* PtAc2N2 in I4/mmm: r2SCAN meta-GGA density 11.44 g/cm³, energy above competing phases -137 meV/atom, cohesive energy 5.74 eV/atom
* CaMgNiH4 in P213: r2SCAN+rVV10 density 2.85 g/cm³, energy above competing phases -22 meV/atom, cohesive energy 3.09 eV/atom
* Cs₈Co₅O₁₄ in P321: r2SCAN+U density 3.66 g/cm³, energy above competing phases 151 meV/atom
* Na₃AgO₂ in Ibam: r2SCAN meta-GGA density 4.03 g/cm³, energy above competing phases -32 meV/atom
* Sc₅Co₂Ge in I4/mcm: r2SCAN meta-GGA density 4.51 g/cm³, energy above competing phases 77 meV/atom, cohesive energy 4.56 eV/atom
* Li5Mn6N6 in Pmm2: r2SCAN meta-GGA density 4.11 g/cm³, energy above competing phases 87 meV/atom, cohesive energy 3.82 eV/atom, states at Fermi level 0.22 per eV per atom
* La₂SnBr₂ in R3̄m: r2SCAN+rVV10 density 5.18 g/cm³, energy above competing phases 24 meV/atom, cohesive energy 4.63 eV/atom
* NaMnF3 in Pnma: r2SCAN meta-GGA density 3.57 g/cm³, energy above competing phases -10 meV/atom, cohesive energy 4.32 eV/atom; vs observed: density = 3.508 g/cm³ (X-ray density)
* LiOsB in Pnma, no spin: r2SCAN meta-GGA density 10.50 g/cm³, cohesive energy 5.38 eV/atom, states at Fermi level 0.34 per eV per atom
* Lu2Hf2SiS3 in P63/mmc, no spin: DFT (PBE) density 8.93 g/cm³, cohesive energy 5.66 eV/atom, states at Fermi level 0.66 per eV per atom
* LiAsF₆ (lithium hexafluoroarsenate(V)) in R3̄: r2SCAN+U density 3.52 g/cm³, energy above competing phases -133 meV/atom
* Th₃ON₃Br in Cmcm: r2SCAN+rVV10 density 8.56 g/cm³, energy above competing phases 21 meV/atom, cohesive energy 7.18 eV/atom
* Cs2MnO3 in Cmcm: r2SCAN+U density 4.86 g/cm³
* Rb₂AgVSe₄ in Fddd: r2SCAN+rVV10 density 4.43 g/cm³, energy above competing phases 25 meV/atom, cohesive energy 3.56 eV/atom
* LaRh in Cmcm: DFT (PBE) density 8.39 g/cm³, energy above competing phases -35 meV/atom, cohesive energy 5.69 eV/atom, states at Fermi level 0.39 per eV per atom
* TaMn in Pm3̄m: DFT (PBE) density 13.67 g/cm³, cohesive energy 6.27 eV/atom, states at Fermi level 0.25 per eV per atom